When a Ga atom (bonded to 3 Cl, and to O of the surface) of intact adsorbed GaCl3 on amorphous Al$_2$O$_3$ with a surface OH density of 7.2 nm⁻² (adsorbate coverage of 0.90 per nm²) is calculated with HSE06 ΔSCF on r2SCAN+rVV10 geometries (remark: its lab check passed, but had no case like this; one small patch, and a learned potential made the glass; the surface is metastable, as it has a lower form; its calibration, in a metal, may not carry over; a bond of the surface opens), the Ga 2p3/2 XPS peak position on a binding-energy scale zeroed at the adsorbate-free surface's vacuum level and calibrated with one measured line is 1123.67 eV.

We ran HSE06 ΔSCF on r2SCAN+rVV10 geometries on a surface Ga atom (bonded to 3 O, and to C of the adsorbate; 0.8 Å below the adsorbate-free surface's top heavy atom) beside the adsorbed product of the step AlMe2* → AlMe* + Me* (earlier: AlMe3 monomer dissociates at its bond to Me) on bare a-InGaZnO$_4$ surface (adsorbate coverage of 0.86 per nm²) (remark: its lab check passed, but had no case like this; one small patch, and a learned potential made the glass; its calibration, in a metal, may not carry over; the product may have lower forms) and found that its Ga 2p3/2 XPS peak position on a binding-energy scale zeroed at the adsorbate-free surface's vacuum level and calibrated with one measured line is 1123.14 eV.

We ran HSE06 ΔSCF on r2SCAN+rVV10 geometries on a Ga atom (in C2H6Ga; bonded to 2 C, and to Si of the surface) of reacted GaMe3 (split into C2H6Ga (on Si) and CH3 (on Si)) on Si(100)-(2×1), with one H on each dimer atom (coverage 0.85 per nm²) (remark: its lab check passed, but had no case like this; its calibration, in a metal, may not carry over; other products may be lower) and found that its Ga 2p3/2 XPS peak position on a binding-energy scale zeroed at the adsorbate-free surface's vacuum level and calibrated with one measured line is 1121.98 eV.

When a Ga atom (bonded to 3 C, and to O of the surface) of intact adsorbed GaMe3 on clean ($\bar{1}$11)-oriented monoclinic HfO$_2$ surface (adsorbate coverage of 0.76 per nm²) is calculated with r2SCAN ΔSCF on r2SCAN+rVV10 geometries (remark: its lab check passed, but had no case like this; its calibration, in a metal, may not carry over), the Ga 2p3/2 XPS peak position on a binding-energy scale zeroed at the adsorbate-free surface's vacuum level and calibrated with one measured line is 1121.35 eV.

When a surface Ga atom (bonded to 4 N; 2.7 Å below the surface's top heavy atom; one of 6 alike) of GaN(10$\bar{1}$0) fully covered with Ga-NH$_2$ and N-H groups (one NH$_2$ per top Ga, one H per top N) is calculated with HSE06 ΔSCF on r2SCAN+rVV10 geometries (remark: its lab check passed, but had no case like this; its calibration, in a metal, may not carry over), the binding energy E$_b$ of the gallium 2p3/2 level with respect to the vacuum level on a scale anchored to one measured peak is 1121.32 eV.

We ran r2SCAN ΔSCF on r2SCAN+rVV10 geometries on a Ga atom (in C2H6GaO3; bonded to 2 C, and to 2 O of the surface) of the adsorbed product of the step O-GaMe2* + O3 → O-GaMe(CH2-OOOH)* (earlier: GaMe3 binds at O-H and loses Me as CH4) on (101) surface of α-cristobalite SiO$_2$ with a single-silanol density of 4.9 nm⁻² (adsorbate coverage of 0.61 per nm²) (remark: its lab check passed, but had no case like this; its calibration, in a metal, may not carry over; the product may have lower forms) and found that its Ga 2p3/2 XPS peak position on a binding-energy scale zeroed at the adsorbate-free surface's vacuum level and calibrated with one measured line is 1123.34 eV.

When a Ga atom (bonded to 3 C, and to N of the surface) of intact adsorbed GaMe3 on amorphous Si3N4 with 4.3 NH2 and 4.3 NH per nm² (coverage 0.86 per nm²) is calculated with PBEsol ΔSCF on r2SCAN+rVV10 geometries (remark: its lab check passed, but had no case like this; one small patch, and a learned potential made the glass; the surface is metastable, as it has a lower form; its calibration, in a metal, may not carry over), the Ga 2p3/2 XPS peak position on a binding-energy scale zeroed at the adsorbate-free surface's vacuum level and calibrated with one measured line is 1120.13 eV.

We ran HSE06 ΔSCF on r2SCAN+rVV10 geometries on a surface Ga atom (bonded to 3 As, and to O of the adsorbate; 0.5 Å below the adsorbate-free surface's top heavy atom; one of 2 alike) beside reacted O3 (split into O2 (on As and Ga) and O (on Ga)) on clean GaAs(110) (adsorbate coverage of 0.74 per nm²) (remark: its lab check passed, but had no case like this; its calibration, in a metal, may not carry over; other products may be lower) and found that its Ga 2p3/2 XPS peak position on a binding-energy scale zeroed at the adsorbate-free surface's vacuum level and calibrated with one measured line is 1122.09 eV.

We ran RPBE ΔSCF on r2SCAN+rVV10 geometries on a Ga atom (in ClGa; bonded to Cl, and to 3 Ru of the surface) of reacted GaCl3 (split into ClGa (on Ru) and 2 × Cl (on Ru)) on (0001) face of ruthenium with 25% of its hcp hollows filled by oxygen in a 2×2 superstructure (adsorbate coverage of 0.99 per nm²) (remark: its lab check passed, but had no case like this; its calibration, in a metal, may not carry over; other products may be lower) and found that its binding energy of the Ga 2p3/2 photoemission line (zero at the Fermi level, calibrated using one measured line) is 1116.70 eV.

We ran r2SCAN ΔSCF on r2SCAN+rVV10 geometries on a Ga atom (in CH3Ga; bonded to C, and to 4 Mo of the surface) of reacted GaMe3 (split into CH3Ga (on Mo) and 2 × CH3 (on Mo)) on bare (110)-oriented molybdenum surface (adsorbate coverage of 0.89 per nm²) (remark: its lab check passed, but had no case like this; its calibration, in a metal, may not carry over; other products may be lower) and found that its binding energy of the Ga 2p3/2 photoemission line (zero at the Fermi level, calibrated using one measured line) is 1115.79 eV.

When a surface Ga atom (bonded to 3 O, and to O of the adsorbate; 0.2 Å below the adsorbate-free surface's top heavy atom) beside reacted acetylacetone (enol) (split into C5H7O2 (on Ga) and H (on O)) on bare β-Ga2O3(010) (coverage 0.73 per nm²) is calculated with HSE06 ΔSCF on r2SCAN+rVV10 geometries (remark: its lab check passed, but had no case like this; the surface is metastable, as it has a lower form; its calibration, in a metal, may not carry over; other products may be lower), the Ga 2p3/2 XPS peak position on a binding-energy scale zeroed at the adsorbate-free surface's vacuum level and calibrated with one measured line is 1123.07 eV.

When a Ga atom (bonded to O and 2 C) of gaseous isopropoxodimethylgallium (GaMe2(OiPr)) (isolated gas-phase molecule) is calculated with PBEsol ΔSCF on r2SCAN+rVV10 geometries (remark: its lab check passed, but lacked some of these elements; its calibration, in a metal, may not carry over), the binding energy E$_b$ of the gallium 2p3/2 level with respect to the vacuum level on a scale anchored to one measured peak is 1123.19 eV.

We ran RPBE ΔSCF on r2SCAN+rVV10 geometries on a Ga atom (in CH3Ga; bonded to C, and to 3 Co of the surface) of reacted GaMe3 (split into CH3Ga (on Co) and 2 × CH3 (on Co)) on bare (0001)-oriented cobalt surface (adsorbate coverage of 1.19 per nm²) (remark: its lab check passed, but had no case like this; its calibration, in a metal, may not carry over; other products may be lower) and found that its binding energy of the Ga 2p3/2 photoemission line (zero at the Fermi level, calibrated using one measured line) is 1116.31 eV.

We ran RPBE ΔSCF on r2SCAN+rVV10 geometries on a Ga atom (bonded to 3 N) of gaseous tris(dimethylamido)gallium (Ga(NMe2)3) (isolated gas-phase molecule) (remark: its lab check passed, but lacked some of these elements; its calibration, in a metal, may not carry over) and found that its binding energy E$_b$ of the gallium 2p3/2 level with respect to the vacuum level on a scale anchored to one measured peak is 1122.46 eV.

When a Ga atom (bonded to 3 C, and to N of the surface) of intact adsorbed GaMe3 on clean AlN(10$\bar{1}$0) (adsorbate coverage of 1.08 per nm²) is calculated with PBEsol ΔSCF on r2SCAN+rVV10 geometries (remark: its lab check passed, but had no case like this; partly dissociated, with a bond stretched by over 18%; its calibration, in a metal, may not carry over; at best metastable, as a reacted form is lower), the Ga 2p3/2 XPS peak position on a binding-energy scale zeroed at the adsorbate-free surface's vacuum level and calibrated with one measured line is 1121.76 eV.

We ran HSE06 ΔSCF on r2SCAN+rVV10 geometries on a Ga atom (in C2H6GaO; bonded to O and C, and to 2 O of the surface) of the adsorbed product of the step O-GaEt2* + H2O → O-GaEt(OH)* + C2H6 (earlier: GaEt3 binds at O-H and loses Et as C2H6) on hydroxylated wurtzite ZnO(0001), with 5.6 bridging OH per nm² (coverage 0.92 per nm²) (remark: its lab check passed, but had no case like this; the slab has an unscreened polarization field; the slab's own field lowers the top's lines by roughly 0.2 eV against the substrate's; its calibration, in a metal, may not carry over; the product may have lower forms) and found that its Ga 2p3/2 XPS peak position on a binding-energy scale zeroed at the adsorbate-free surface's vacuum level and calibrated with one measured line is 1120.22 eV.

When a Ga atom (in C2H6Ga; bonded to 2 C, and to 2 Ni of the surface) of reacted GaMe3 (split into C2H6Ga (on Ni) and CH3 (on Al and Ni)) on clean NiAl(110) (adsorbate coverage of 1.08 per nm²) is calculated with PBEsol ΔSCF on r2SCAN+rVV10 geometries (remark: its lab check passed, but had no case like this; its calibration, in a metal, may not carry over; other products may be lower), the binding energy of the Ga 2p3/2 photoemission line (zero at the Fermi level, calibrated using one measured line) is 1116.14 eV.